{"formula": "InP", "case": "substitutional Si impurity at the P site (Si_P), q = -1, point group Td", "xc": "r2SCAN", "mean distance from Si to 4 In neighbours (for the defect's Si, 64-site cell, one k-point) [Å]": 2.531, "net spin moment [μB]": 0}